When ordered LiCl0.5Br0.5 in P3m1, trigonal is calculated with optB88-vdW, the minimum optical phonon frequency ω_min at the Γ point (imaginary modes negative) is 60.38 cm^-1.
We ran PET-OMat-S (machine-learned potential) on Sc2NbVMg4Sb4 in C222 and found that its minimum optical phonon frequency ω_min at the Γ point (imaginary modes negative) is 51.93 cm^-1.
When ordered Sn0.5Ge0.5O2 in Cmmm, orthorhombic is calculated with GGA-PBE, the minimum optical phonon frequency ω_min at the Γ point (imaginary modes negative) is 103.8 cm^-1.
When TiNiGe half-Heusler is calculated with DFT-LDA, the minimum optical phonon frequency ω_min at the Γ point (imaginary modes negative) is 255.3 cm^-1.
We ran GGA-PBEsol on hcp aluminum in P6_3/mmc, hexagonal (-0.5% (0001) biaxial strain) and found that its minimum optical phonon frequency ω_min at the Γ point (imaginary modes negative) is 138.3 cm^-1.
We ran GGA-PBE on ordered InSb0.5P0.5 in P-4m2, tetragonal and found that its minimum optical phonon frequency ω_min at the Γ point (imaginary modes negative) is 48.90 cm^-1.
When HfZr2Zn in Fm-3m is calculated with GGA-PBE, the minimum optical phonon frequency ω_min at the Γ point (imaginary modes negative) is 119.6 cm^-1.
We ran GGA-PBE on ordered In0.5Ga0.5N in P-4m2, tetragonal and found that its minimum optical phonon frequency ω_min at the Γ point (imaginary modes negative) is 144.2 cm^-1.
We ran Stillinger-Weber (force field) on ordered Cd0.5Zn0.5S0.75Se0.25 in P3m1, trigonal (+1.5% (0001) biaxial strain) and found that its minimum optical phonon frequency ω_min at the Γ point (imaginary modes negative) is 31.45 cm^-1.
We ran GGA-PBEsol on ordered Ga0.5Al0.5Sb0.25As0.75 in P-4m2, tetragonal and found that its minimum optical phonon frequency ω_min at the Γ point (imaginary modes negative) is 58.25 cm^-1.
When a sheet of InSe (+3% biaxial strain in its plane) is calculated with DFT-LDA, the minimum optical phonon frequency ω_min at the Γ point (imaginary modes negative) is 36.83 cm^-1.
When LiPbBi in F-43m, cubic is calculated with r²SCAN, the minimum optical phonon frequency ω_min at the Γ point (imaginary modes negative) is 85.34 cm^-1.